formula; case; method; remark; result
reaction OH* → H* + O* on Al-terminated RuAl(100) precovered with 20.5 O per nm²; supercell area of 1.07 nm²; rev-vdW-DF2; "the layer has a lower arrangement that the search missed; the barrier may be too high, as the path starts above the reactants' lowest state; the saddle has no imaginary mode on a rigid slab; the surface itself rearranges; may include a further rebuilding of the surface"; "O-H distance in the transition state (breaking bond) 1.12 Å; net Bader charge on the adsorbate in the transition state -0.97 e; zero-point correction to the forward barrier -0.12 eV"
low quartz (silica); C-As pair (C_Si–As_Si), C1 geometry, q = +1; PBEsol at r2SCAN's lattice; -; mean distance from C to 3 O neighbours (for the defect's C) 1.290 Å
baddeleyite-type hafnium oxide; interstitial Co, ground-state configuration in each charge state; HSE; not checked against measurements; "relaxation volume (charge +3, Fermi level at the valence band top) 7.6 Å³; relaxation volume (charge +3, Fermi level at the conduction band bottom) 7.7 Å³"
amorphous form of In2O3; "O atom (bonded to 4 In; 3.08 Å from the defect) at an O vacancy (charge 0; the missing O was bonded to 4 In; nearest metals In at 1.6 Å, In at 1.8 Å, In at 2.2 Å, In at 2.5 Å and In at 3.6 Å)"; HSE06 on r2SCAN geometries; "such values missed their lab check; a learned potential made the glass"; quadrupole coupling C_Q of ¹⁷O -2.54 MHz
aniline adsorbed on bare β-Mo2N(001); molecularly adsorbed at 0.69 per nm²; r2SCAN+rVV10; the surface is metastable, as it has a lower form; "net Bader charge on the adsorbate -0.84 e; work function change on adsorption -0.17 eV"
alpha-silicon nitride; vanadium dopant on a Si site, Wyckoff position 6c, 4-fold coordinated by N, mean distance 1.74 Å, elemental reservoirs; rev-vdW-DF2 with HSE06 band edges; not checked against measurements; "formation energy with Fermi level in mid gap 1.87 eV; most stable charge with Fermi level in mid gap 0.00 e"
rock salt Al0.75Sc0.25N with Lu on 12.5% of the cation sites; stress-free, one quasi-random Al30Sc12Lu6N48 cell; DFT-LDA; the same calculation in HSE06 missed its lab check; theoretical band gap (counting any defect levels) 0.67 eV
non-crystalline In–Ga–Zn oxide with [In]:[Ga]:[Zn] = 1:1:2; "Zn atom (with a share of the trapped electrons; neighbours O at 1.94 and 2.01 Å; nearest metal Zn at 2.50 Å; 3.21 Å from the defect) at an O vacancy holding one H (charge -1; as H on metal; the missing O was bonded to 1 Ga and 2 Zn; nearest metals Ga at 1.8 Å, Zn at 2.0 Å, Zn at 2.6 Å, Zn at 3.2 Å and Zn at 3.7 Å)"; HSE06 ΔSCF on r2SCAN geometries; "not checked against measurements; a learned potential made the glass; it may ionize in a larger cell; metals trap two of the electrons, and in HSE06 such forms are almost never as stable as charge +1; includes a lasting rearrangement of the glass; without the cell's charged background, about 0.2 eV higher per unit of positive charge"; core-level Zn 2p binding-energy shift (relative to its element's mean in the defect-free film) -0.08 eV